1. amorphous HfO2 film surface with an areal OH density of 6.7/nm², reaction O-H* + Hf(NEtMe)4 → O-Hf(NEtMe)3* + HNEtMe (Hf(NEtMe)4 = tetrakis(ethylmethylamido)hafnium) at a full inhibitor layer of ethanol (bound by EtOH + OH* → C2H5O* + H2O; 5.9 per nm²), less one molecule per cell,, 1.19 nm² cell, gas at 10 Pa: transition-state theory on HSE06-D3(BJ)//r²SCAN+rVV10 (remark: not checked against measurements; crowded by its periodic images; one patch of a glass that a learned potential made; with estimated vibrations) log10 of the net rate per site in s⁻¹, ignoring competing reactions (150 °C) -22.6, log10 of the net rate per site in s⁻¹, ignoring competing reactions (250 °C) -19.7, log10 of the net rate per site in s⁻¹, ignoring competing reactions (350 °C) -17.7
2. amorphous SiO2 film surface with an areal OH density of 4.1/nm², reaction O-[C3H9Si]* + Ni(dmap)2 → O-Ni(dmap)* + [C3H9Si]dmap (Ni(dmap)2 = bis(1-dimethylamino-2-propoxo)nickel) at a full inhibitor layer of (dimethylamino)trimethylsilane (bound by SiMe3(NMe2) + H* → SiC3H9* + C2H7N; 2.8 per nm²), 1.45 nm² cell: r²SCAN+rVV10 (remark: one patch of a glass that a learned potential made; the slab has a lower form) reacting Si-O distance at the transition state (shorter of two) 1.84 Å, reacting Si-O distance at the transition state (longer of two) 2.17 Å, reacting Ni-O distance at the transition state (shorter of two) 1.86 Å, reacting Ni-O distance at the transition state (longer of two) 1.91 Å, reacting Ni-N distance at the transition state 1.95 Å
3. amorphous MoO3 with 4.1 OH per nm² (a model of molybdenum's native oxide), reaction Ru(tmm)(CO)3 → Ru(tmm)(CO)2* + CO (Ru(tmm)(CO)3 = tricarbonyl(trimethylenemethane)ruthenium) at a full inhibitor layer of butylphosphonic acid (bound by BuPO3H2 + OH* → PC4H10O3* + H2O; 3.4 per nm²), less one molecule per cell,, 1.46 nm² cell: HSE06-D3(BJ)//r²SCAN+rVV10 (remark: not checked against measurements; one patch of a glass that a learned potential made; the reference layer relaxed to a lower form) reaction energy (from the separated reactants to the adsorbed products) 1.57 eV
4. bare Ru(0001) slab, reaction [C3H4F3S]* + Hf(NMe2)4 → NMe2* + [C3H4F3S]Hf(NMe2)3 (Hf(NMe2)4 = tetrakis(dimethylamido)hafnium) at a full inhibitor layer of CF3C2H4SH (bound by CF3C2H4SH → C3H4SF3* + ½ H2; 5.7 per nm²), less one molecule per cell,, 1.57 nm² cell, gas at 10 Pa: transition-state theory on rev-vdW-DF2//r²SCAN+rVV10 (remark: not checked against measurements; a surface atom is drawn up, over an unknown barrier; from a constrained structure, not a true saddle; the final products' energy is unknown; the reference layer relaxed to a lower form; with estimated vibrations) log10 of the net rate per site in s⁻¹, ignoring competing reactions (150 °C) -70.1, log10 of the net rate per site in s⁻¹, ignoring competing reactions (250 °C) -58.0, log10 of the net rate per site in s⁻¹, ignoring competing reactions (350 °C) -49.7
5. bare W(110) slab, reaction HfCp2Cl2 → Hf(C5H5)2Cl* + Cl* (HfCp2Cl2 = dichlorobis(cyclopentadienyl)hafnium) at a full inhibitor layer of butanethiol (bound by BuSH → C4H9S* + ½ H2; 6.1 per nm²), less one molecule per cell,, 1.48 nm² cell, gas at 10 Pa: transition-state theory on r²SCAN+rVV10 (remark: not checked against measurements; from a constrained structure, not a true saddle; its electronic state is in doubt; the reference layer relaxed to a lower form; with estimated vibrations) Arrhenius activation energy of the reaction from the adsorbed state (250 °C) 1.56 eV, log10 of the prefactor of the reaction from the adsorbed state in s⁻¹ (250 °C) 12.0, log10 of the rate constant of the reaction from the adsorbed state in s⁻¹ (250 °C) -3.0, log10 of the forward rate per site in s⁻¹, ignoring the reverse reaction (250 °C) -11.6
6. amorphous Al2O3 film surface with an areal OH density of 7.2/nm², reaction ZnEt2 → ZnEt* + Et* (ZnEt2 = diethylzinc), 1.11 nm² cell, gas at 10 Pa: transition-state theory on HSE06-D3(BJ)//r²SCAN+rVV10 (remark: r2SCAN+rVV10 missed its lab check on sticking probabilities; an approximate top, which may be no true saddle; one patch of a glass that a learned potential made; other bonds change too; the product can fall back, so it assumes a further step that takes 1 s; the slab has a lower form; with estimated vibrations) log10 of the net rate per site in s⁻¹, ignoring competing reactions (150 °C) -11.6, log10 of the net rate per site in s⁻¹, ignoring competing reactions (250 °C) -11.9, log10 of the net rate per site in s⁻¹, ignoring competing reactions (350 °C) -12.3, log10 of the net rate per site in s⁻¹, ignoring competing reactions (450 °C) -12.5
7. clean TiN (100) facet, reaction Ru(tmm)(CO)3 → Ru(tmm)(CO)2* + CO* (Ru(tmm)(CO)3 = tricarbonyl(trimethylenemethane)ruthenium) at a full inhibitor layer of dichlorodimethylsilane (bound by SiMe2Cl2 → SiC2H6Cl* + Cl*; 1.7 per nm²), less one molecule per cell,, 1.78 nm² cell: r²SCAN+rVV10 (remark: not checked against measurements) reaction energy (from the separated reactants to the adsorbed products) -0.29 eV
8. hydroxylated m-ZrO2(-111) with 4.5 × 10¹⁴ bridging OH/cm², reaction [C2H5O]* + Ru(tmm)(CO)3 → [C2H5O]Ru(tmm)(CO)2* + CO (Ru(tmm)(CO)3 = tricarbonyl(trimethylenemethane)ruthenium) at a full inhibitor layer of ethanol (bound by EtOH + OH* → C2H5O* + H2O; 4.5 per nm²), 1.33 nm² cell, gas at 10 Pa: transition-state theory on HSE06-D3(BJ)//r²SCAN+rVV10 (remark: not checked against measurements; an unconfirmed saddle; with estimated vibrations) Arrhenius activation energy of the reaction from the adsorbed state (250 °C) 2.31 eV, log10 of the rate constant of the reaction from the adsorbed state in s⁻¹ (250 °C) -9.2, log10 of the reverse rate constant in s⁻¹ (250 °C) 9.1, log10 of the reaction probability per collision (250 °C) -21.9
9. bare Cu(100) slab, reaction HfCl4 → HfCl3* + Cl* at a full inhibitor layer of butanethiol (bound by BuSH → C4H9S* + ½ H2; 5.9 per nm²), 1.01 nm² cell, gas at 10 Pa: transition-state theory on optB88-vdW//r²SCAN+rVV10 (remark: not checked against measurements; an inhibitor lifts off the surface, over an unknown barrier; includes a rearrangement of the surface; the inhibitors move aside, over an unknown barrier; with estimated vibrations) log10 of the rate constant of the reaction from the adsorbed state in s⁻¹ (250 °C) -4.1
10. Si(100)-(2×1) surface with one OH and one H per dimer and all OH groups aligned on one side of the row, reaction O-H* + RuCp2 → O-Ru(C5H5)* + CpH (RuCp2 = bis(cyclopentadienyl)ruthenium), 1.18 nm² cell: rev-vdW-DF2//r²SCAN+rVV10 (remark: not checked against measurements) reaction energy (from the separated reactants to the adsorbed products) 0.45 eV, reaction energy (from the separated reactants to the separated products) 2.05 eV, reaction energy (from the separated reactants to the separated products, with the surface annealed) 1.63 eV, desorption energy of the gaseous product 1.61 eV
11. β-Si3N4(0001) with 6.0 OH and 6.0 NH per nm², carrying the product of O-H* + Mo(PhEt)2 → O-Mo(PhEt)(PhEt·H)*, reaction Mo(PhEt)(PhEt·H)* + H2 → MoH(PhEt)* + PhEt·H2, 1.50 nm² cell: optB88-vdW//r²SCAN+rVV10 (remark: not checked against measurements; a higher saddle may lie on the way; a lower path may exist; the reference surface relaxed to a lower form; the slab has a lower form; the surface rearranged as it relaxed) activation barrier (from the adsorbed state) 1.05 eV, transition-state energy (relative to the separated reactants) 0.95 eV
12. uncovered cubic TaN(100) in a distorted form, 3-hexyne adsorbed, 1.54 nm² cell, gas at 10 Pa: transition-state theory on optB88-vdW//r²SCAN+rVV10 (remark: not checked against measurements; a structure isn't fully relaxed; its electronic state is in doubt; the ideal slab's distortion is peculiar to this cell) log10 of the equilibrium fractional coverage by the intact molecule, ignoring reactions (250 °C) 0.0
13. wurtzite CoO(0001) with 5.7 bridging OH per nm² (a model of cobalt's native oxide), carrying the product of O-H* + Mo(NMe2)4 → O-Mo(NMe2)3* + HNMe2, reaction Mo(NMe2)3* + H2 → MoH(NMe2)2* + HNMe2, 1.40 nm² cell: r²SCAN+rVV10 (remark: the precursor's own reaction is doubtful; the reference surface relaxed to a lower form) Bader charge of the reacting Co atom at the transition state 1.16 e, Bader charge of the reacting Mo atom at the transition state 2.29 e, Bader charge of the reacting N atom at the transition state -1.14 e
14. Mo(110)-(2×1)-O (0.5 ML, threefold hollow sites), reaction HfCl4 → HfCl3* + Cl* at a full inhibitor layer of aniline (bound by aniline → C6H6N* + ½ H2; 3.9 per nm²), less one molecule per cell,, 1.82 nm² cell: rev-vdW-DF2//r²SCAN+rVV10 (remark: not checked against measurements) reaction energy (from the separated reactants to the adsorbed products) -0.88 eV